Computed values

formula  symmetry  case  method  remark  ΔE_f [eV]
orthorhombic Mg2ZnO3  Cmmm  neutral O vacancy (V_O) (site 2 of 4), 48-atom cell, from the pure elements  PBEsol  -  5.55
rhombohedral Hf2S3  R-3  neutral S vacancy (V_S), 30-atom cell, S-rich  SevenNet-0 (machine-learned potential)  -  3.90
monoclinic RbGeBr2I  P21/m  neutral I on the Ge site (I_Ge), 30-atom cell, from the pure elements  HSE06  -  1.56
cubic PdSn2  Fm-3m  neutral Sn on the Pd site (Sn_Pd), 24-atom cell, Sn-rich  r2SCAN+D3(BJ)  doubtful  1.58
triclinic MgPbSe2  P-1  neutral Se vacancy (V_Se) (next to 2 Mg and 4 Pb), 32-atom cell, from the pure elements  HSE06  doubtful: it includes the strain energy of another functional's geometry  2.61
LaZrNi2Ge2  P-3m1  neutral Ni-on-La antisite, 24-atom cell, from the pure elements  r2SCAN  -  4.05
monoclinic MgCoF5  C2/c  neutral Mg vacancy (V_Mg), 28-atom cell, from the pure elements  r2SCAN+rVV10  not the ground state  11.05
tetragonal InGa4BAs6  P-4m2  neutral As vacancy (V_As) (next to 4 Ga), 24-atom cell, from the pure elements  PBEsol  -  2.80
monoclinic BaSe2O5  C2/c  neutral O vacancy (V_O) (site 1 of 3), 32-atom cell, from the pure elements  MACE-MPA-0 (machine-learned potential)  doubtful: it includes the strain energy of another functional's geometry  2.12
Mo3ReS4Se4  Pmm2  neutral Se vacancy (next to 1 Mo and 2 Re), 24-atom cell, from the pure elements  r2SCAN+rVV10  -  1.82
Ba2CuGeSi2  Fmmm  neutral Ba vacancy (next to 2 Cu, 2 Ge and 8 Si), 24-atom cell, from the pure elements  r2SCAN+SOC  doubtful: it includes the strain energy of another functional's geometry  3.49
trigonal Sb2Se  P-3m1  neutral B interstitial (B_i), 36-atom cell, Sb-rich  LDA  doubtful: it includes the strain energy of another functional's geometry  2.35
FeCuO3  R-3  neutral O vacancy, 40-atom cell, from the pure elements  r2SCAN+rVV10  not the ground state  2.43
trigonal ordered PtSSe0.6Te0.4  P3m1  neutral Te vacancy (V_Te) (site 2 of 2), 45-atom cell, from the pure elements  rVV10  -  1.35
tetragonal ordered W0.5Mo0.5Ge0.5Si1.5  P4mm  neutral Mo on the W site (Mo_W), 24-atom cell, from the pure elements  optB88-vdW  doubtful: it includes the strain energy of another functional's geometry  -0.48
Zr3Se2Te4  P-3m1  neutral Zr vacancy (next to 6 Se), 36-atom cell, from the pure elements  MACE-MPA-0 (machine-learned potential)  doubtful: it includes the strain energy of another functional's geometry  6.14
orthorhombic Cr2Ir3B5  Imm2  neutral Ir on the Cr site (Ir_Cr), 50-atom cell, from the pure elements  r2SCAN  -  0.35
Cd4SeTe3  Pm  neutral Cd-on-Te antisite (site 4 of 6), 32-atom cell, from the pure elements  HSE06  doubtful: it includes the strain energy of another functional's geometry  3.18
monoclinic ordered Sn0.5Ge0.5O2  C2/m  neutral Ge self-interstitial (Ge_i), 36-atom cell, from the pure elements  PBEsol  -  -0.26
cubic ScNbRuRh  F-43m  neutral Ru vacancy (V_Ru), 32-atom cell, from the pure elements  GAM  -  2.99
orthorhombic SrCu2Al3  Cmcm  neutral Cu vacancy (V_Cu), 24-atom cell, from the pure elements  HSE06  doubtful: it includes the strain energy of another functional's geometry  1.52
triclinic Ga6AlAs4Sb3  P1  neutral Ga vacancy (V_Ga) (site 6 of 6), 28-atom cell, from the pure elements  PET-OMat-S (machine-learned potential)  -  2.25
monoclinic InAl5N5P  Cm  neutral N vacancy (V_N) (site 4 of 5), 36-atom cell, from the pure elements  PBEsol  -  2.37
rhombohedral Sc8SiAs3Te4  R-3m  neutral Si on the Te site (Si_Te) (site 2 of 2), 32-atom cell, from the pure elements  PBEsol  -  1.51